Compound  Space group  System  Method  Remark  E$_{surf}$ [J m⁻²]
CdCa$_{2}$Sb$_{2}$  Pnma, #62  (010) face, 9.2 Å thin film  DFT-PBEsol  -  0.8
B5P2AsSb2  R3m  (11-20) surface, 3.4 Å film  DFT-HSE06  doubtful: it includes the strain energy of another functional's geometry  0.9
CaZnGa3  I4mm  (100) surface, 6.2 Å film  PET-MAD-S 1.6 (machine-learned potential)  -  0.9
CaZrIr2  P4/mmm  (110) surface, 11.4 Å film  r²SCAN+SOC  -  1.7
Pb$_{5}$S$_{4}$Se  I4/m, #87  (100) face, 9.4 Å thin film  AM05  doubtful: it includes the strain energy of another functional's geometry  0.3
Ga$_{2}$Mg$_{2}$Ca$_{2}$Sr  R$\bar{3}$m, #166  (11$\bar{2}$0) face, 12.1 Å thin film  DFT-PBEsol  -  0.8
BiZr$_{8}$  I4/mmm, #139  (001) face, 6.3 Å thin film  r²SCAN+SOC  doubtful: it includes the strain energy of another functional's geometry  1.5
Ga$_{2}$PAs  P2$_{1}$/m, #11  (010) face, 9.8 Å thin film  DFT-HSE06  -  0.8